Within ωB97M-V//r²SCAN+rVV10, the reaction C4H7O2* + H2 → nPrCOOH + H* at a full inhibitor layer of butanoic acid (bound by nPrCOOH + OH* → C4H7O2* + H2O; 3.4 per nm²) on a-SiO2 with a surface OH coverage of 4.1 per nm² (A = 1.45 nm² per cell) (remark: r2SCAN+rVV10 missed its lab check on layers' densities and losses; a lower path may exist; one patch of a glass that a learned potential made; the saddle covers only part of the step; the slab has a lower form) is found to have an activation barrier from the adsorbed state of 1.69 eV and an apparent activation energy relative to the separated reactants of 1.56 eV. Within optB88-vdW//r²SCAN+rVV10, the reaction HfCl4 → HfCl3* + Cl* at a full inhibitor layer of pivalic acid (bound by tBuCOOH + OH* → C5H9O2* + H2O; 3.3 per nm²), less one molecule per cell, on a-HfO2 with a surface OH coverage of 6.7 per nm² (A = 1.19 nm² per cell) (remark: not checked against measurements; in the adsorbed product the ligand only bridges to the surface; one patch of a glass that a learned potential made) is found to have an energy of the adsorbed products relative to the separated reactants of -1.97 eV. The reaction [C6H6N]* + MoO2Cl2 → Cl* + [C6H6N]MoO2Cl at a full inhibitor layer of aniline (bound by aniline → C6H6N* + ½ H2; 3.7 per nm²) on bare Cu(110) (1.08 nm² cell, gas at 10 Pa) was studied in transition-state theory on rev-vdW-DF2//r²SCAN+rVV10 (remark: not checked against measurements; from a constrained structure, not a true saddle; the top may be a constrained point on the way into the layer; with estimated vibrations), where its log10 of net reaction events per site per second at 250 °C, disregarding competing reactions equals -1.8, its log10 of net reaction events per site per second at 400 °C, disregarding competing reactions equals -1.5 and its log10 of net reaction events per site per second at 550 °C, disregarding competing reactions equals -1.3. Within transition-state theory on r²SCAN+rVV10, MoCl5 adsorbed on a full inhibitor layer of phenol (bound by phenol → C6H5O* + H*; 1.7 per nm²), less one molecule per cell, on amorphous Si3N4 with 4.3 NH2 and 4.3 NH per nm² (1.16 nm² cell, gas at 10 Pa) (remark: not checked against measurements; its electronic state is in doubt; one patch of a glass that a learned potential made; the slab has a lower form; with estimated vibrations) is found to have a base-10 logarithm of the equilibrium fractional coverage of the intact adsorbate at 400 °C, without reactions of -4.0. The reaction N-H* + MoF6 → N-MoF5* + HF on NH-terminated TiN(111) (a full NH monolayer on the sites of the next N layer) (surface cell area 0.93 nm², p = 10 Pa) was studied in transition-state theory on r²SCAN+rVV10 (remark: this method missed its lab check on sticking probabilities; crowded by its periodic images; the adsorbed molecule is an ion), where its log10 of net reaction events per site per second at 150 °C, disregarding competing reactions equals -7.9, its log10 of net reaction events per site per second at 250 °C, disregarding competing reactions equals -4.3, its log10 of net reaction events per site per second at 350 °C, disregarding competing reactions equals -1.9 and its log10 of net reaction events per site per second at 450 °C, disregarding competing reactions equals -0.1. The reaction Ru(tmm)(CO)3 → Ru(tmm)(CO)2* + CO (Ru(tmm)(CO)3 = tricarbonyl(trimethylenemethane)ruthenium) at a full inhibitor layer of aniline (bound by aniline → aniline*; 0.9 per nm²) on Al2O3 (amorphous, 7.2 surface F per nm²) (surface cell area 1.11 nm², p = 10 Pa) was studied in transition-state theory on r²SCAN+rVV10 (remark: not checked against measurements; an unconfirmed saddle; one patch of a glass that a learned potential made; the slab has a lower form; with estimated vibrations), where its Arrhenius activation energy for reaction from the adsorbed state (250 °C) equals 1.83 eV, its base-10 logarithm of the Arrhenius A factor for reaction from the adsorbed precursor state in s⁻¹ at 250 °C equals 12.8, its log k (base 10, k in s⁻¹) for the surface reaction from the adsorbed state at 250 °C equals -4.9, its log10(k_−1/s⁻¹) for the reverse step at 250 °C equals 10.1 and its base-10 logarithm of the reactive sticking coefficient, 250 °C equals -16.4. Within r²SCAN+rVV10, MoCl5 adsorbed on a full inhibitor layer of 3-hexyne (bound by hexyne + H* → C6H11*; 2.8 per nm²) on wurtzite CoO(0001) with 5.7 bridging OH per nm² (a model of cobalt's native oxide) (1.40 nm² cell) (remark: the adsorbed precursor is ionized, so this holds only at about one per cell) is found to have a nearest-neighbour distance from the molecule's Cl to inhibitor H of 2.63 Å, a Δz of the precursor's Mo from the undisturbed layer's top heavy atom, positive above it of 1.9 Å and a q_Bader of the adsorbed molecule of -0.56 e. MoF6 adsorbed on a full inhibitor layer of ethanol (bound by EtOH → C2H5O* + ½ H2; 5.9 per nm²) on clean molybdenum (110) surface (surface cell area 1.54 nm², p = 10 Pa) was studied in transition-state theory on rev-vdW-DF2//r²SCAN+rVV10 (remark: not checked against measurements; the adsorbed precursor is ionized, so this holds only at about one per cell; with estimated vibrations), where its base-10 logarithm of the equilibrium fractional coverage of the intact adsorbate at 400 °C, without reactions equals 0.0. Within r²SCAN+rVV10, the reaction C2H5S* → C2H5* + S* at a full inhibitor layer of diethyl disulfide (bound by Et2S2 → 2 C2H5S*; 2.7 per nm²) on clean tungsten (110) surface (A = 1.48 nm² per cell) is found to have a S–C separation at the saddle point for the bond that breaks of 2.22 Å, a lower limit of the transition-state imaginary frequency of 331 cm^-1 and a zero-point correction to the energy barrier (ΔZPE‡) of -0.08 eV. Within r²SCAN+rVV10, the reaction C7H18NSi* + H2O → SiMe3(NEt2) + OH* at a full inhibitor layer of (diethylamino)trimethylsilane (bound by SiMe3(NEt2) → SiC7H18N* + ½ H2; 1.9 per nm²) on clean ruthenium (0001) surface (A = 1.57 nm² per cell) (remark: this method missed its lab check on layers' densities and losses) is found to have an apparent activation energy relative to the separated reactants of 0.52 eV and an energy of the adsorbed products relative to the separated reactants of -0.51 eV. The reaction O-H* + Hf(NMe2)4 → O-Hf(NMe2)3* + HNMe2 (Hf(NMe2)4 = tetrakis(dimethylamido)hafnium) at a full inhibitor layer of 3-hexyne (bound by hexyne + H* → C6H11*; 2.7 per nm²), less one molecule per cell, on amorphous MoO3 with 4.1 × 10¹⁴ OH/cm² (model of Mo native oxide) (A = 1.46 nm² per cell) was studied in optB88-vdW//r²SCAN+rVV10 (remark: not checked against measurements; a surface atom is drawn up, over an unknown barrier; one patch of a glass that a learned potential made), where its energy of the adsorbed products relative to the separated reactants equals -2.34 eV and its ΔE, separated reactants → separated products equals -1.56 eV. The reaction O-[C3H9Si]* + Ru(EtCp)2 → O-Ru(EtCp)* + [C3H9Si]EtCp (Ru(EtCp)2 = bis(ethylcyclopentadienyl)ruthenium) at a full inhibitor layer of (dimethylamino)trimethylsilane (bound by SiMe3(NMe2) + H* → SiC3H9* + C2H7N; 2.8 per nm²), less one molecule per cell, on hydroxylated wurtzite ZnO(0001), with 5.6 bridging OH per nm² (1.44 nm² cell) was studied in rev-vdW-DF2//r²SCAN+rVV10 (remark: not checked against measurements; from a constrained structure, not a true saddle; the polar slab has an unscreened field), where its apparent activation energy relative to the separated reactants equals 4.08 eV and its activation barrier from the adsorbed state equals 4.92 eV.